First-principles data

Calculations on a (1 1 0)-oriented B2 Hf1 Ta1 surface (No. 123) (7.0 Å film) with r2SCAN+rVV10 (remark: doubtful) yield a DOS within ~0.2 eV of EF of 0.626 states/eV per atom.